First-principles data

formula; space group; system; method; remark; result
ZB indium phosphide; -; P–P complex (PIn–PIn), charge 0, C1 symmetry, local vibrational mode: the 8th highest of 15 found about its light atoms, mostly of atoms other than the defect's P and P, in a phonon gap; DFT-r2SCAN; further local modes may be missing; "share of the mode's kinetic energy (on a P 2.22 Å from the defect's P) 0.61; share of the mode's kinetic energy (on a P 2.19 Å from the defect's P) 0.11; share of the mode's kinetic energy (on a nearby In) 0.07; share of the mode's kinetic energy (on a P 2.29 Å from the defect's P) 0.03; share of the mode's kinetic energy (on the defect's P with the shorter distance to its nearest P) 0.02"
Ge(111), with one H on each top Ge atom; -; "etch step (*Ge)2GeI2 + HI(g) → (*Ge)GeI3 + *GeH (HI breaking the Ge-Ge back bond; once the site has reacted with 1 HI), 1.25 nm² cell"; r²SCAN+rVV10; -; "zero-point correction to the adsorption energy before reaction 0.02 eV; zero-point correction to the reaction energy (from the separated reactants to the product) 0.06 eV"
amorphous oxide with a metal composition of In:Ga:Zn = 1:4:1; -; "Ga atom (with a share of the trapped electrons; neighbours O at 1.91, 1.93, 1.93 and 2.32 Å; nearest metal Ga at 2.59 Å; 1.78 Å from the defect) at an O vacancy (charge 0; the missing O was bonded to 3 Ga and 1 Zn; nearest metals Ga at 1.4 Å, Ga at 1.8 Å, Ga at 2.4 Å, Zn at 2.5 Å and Ga at 3.7 Å)"; DFT-r2SCAN; a learned potential made the glass; gain of s electrons in the atom's sphere (relative to the same atom without the defect) 0.08
α-quartz SiO2(10-10) with 7.6 vicinal silanols per nm²; -; etch step (*O)3Si(OH) + H2O(g) → (*O)2Si(OH)2 + *OH (H2O breaking the Si-O back bond, with a neighbouring group of the surface as the proton's relay), 1.31 nm² cell; r²SCAN+rVV10; not checked against measurements; "adsorption energy before reaction (negative if bound) -0.66 eV; reaction energy (from the separated reactants to the product) 1.30 eV; reaction energy (from the separated reactants to the product, at the best site found) -0.13 eV"
the reaction RhF6* + Si* → RhF5* + SiF* on Rh(111) precovered with 9.9 Si per nm²; -; 1.01 nm² cell; RPBE//rev-vdW-DF2; "the surface itself rearranges; only an estimate, as no saddle converged"; energy of the transition state less that on the clean surface, both relative to the gas -2.37 eV
adsorbed Si2Cl6 on the Si-terminated tetragonal-phase MoSi2(112) slab with a preadsorbed C6H6 coverage of 1.8 nm⁻²; -; in-plane cell area 1.65 nm²; r²SCAN+rVV10//rev-vdW-DF2; "the same calculation in rev-vdW-DF2 missed its lab check on clean surfaces; the clean surface's cell may differ in width"; change in adsorption energy from the clean surface (positive if weaker) -0.14 eV
wurtzite aluminum nitride; -; Ge–C complex (GeAl–CN), charge -1, spin 1/2, about Cs symmetry, nucleus: Al with 4 N at 1.85 to 1.91 Å, 3.16 Å from the atom with the most spin, mean of 2 alike; r²SCAN on HSE06 geometries; this charge is never the stable one; "quadrupole coupling eQVzz/h of ²⁷Al -2.75 MHz; net spin on the atom (in its Voronoi cell) 0.009 electrons"
TiI4 adsorbed on the CH3-precovered Al-terminated Al3Ti(110) surface (7.1 CH3/nm²); -; in-plane cell area 1.4 nm²; RPBE//rev-vdW-DF2; "the layer has a lower arrangement that the search missed; the search may have missed a lower arrangement of the layer; the layer is metastable; a rough estimate, and no saddle; the path's top lies elsewhere"; energy to press the molecule through the layer, relative to the gas 4.09 eV
monoclinic ZrO2; P21/c; Sc on Zr's site next to a vacancy of O, charge +1, on the O site with 3 Zr at 2.05 to 2.16 Å, atom: Zr with 6 O at 2.03 to 2.16 Å, 2.3 Å from the defect; r²SCAN ΔSCF; such values missed their lab check, which had only other elements; "core-level Zr 3d binding-energy shift (relative to the perfect crystal) 0.33 eV; initial-state part of the Zr 3d shift (relative to the perfect crystal) 0.30 eV; final-state (screening) part of the Zr 3d shift (relative to the perfect crystal) 0.03 eV"
tetragonal (P42/nmc) HfO2:Lu with Lu at a cation-site fraction of 6.25% and compensating V_O at an O-site fraction of 1.56%; -; lattice-matched to the polar phase's (001) plane under -2% biaxial strain, own minimum-energy orientation, cation disorder from a single Hf30Lu2O63 SQS; DFT (LDA); not checked against measurements; mean optical permittivity 5.18
ordered Hf0.5Zr0.5O2; No. 7; W–Mg complex (WHf–MgHf), polar orthorhombic phase, Hf and Zr in alternate (001) planes, charge -2, spin 1, about C1 symmetry, nucleus: Mg with 6 O at 2.07 to 2.30 Å, part of the defect, 3.57 Å from the atom with the most spin; DFT-HSE06; the sign means little, as η is near 1; "quadrupole coupling eQVzz/h of ²⁵Mg -4.83 MHz; field-gradient asymmetry η 1"
F migration (inward) at tetragonal WSi2(112) (Si termination); -; initial state: most stable subsurface site down to 2.15 Å, final state: most stable site 2.15–4.3 Å deep, moving atom: the most weakly adsorbed of 4 F per cell (4.8 nm⁻²), others remain adsorbed; RPBE on rescaled rev-vdW-DF2 geometries; "not checked against measurements; a host atom moved far off its site"; overall barrier (without zero-point energy) 2.89 eV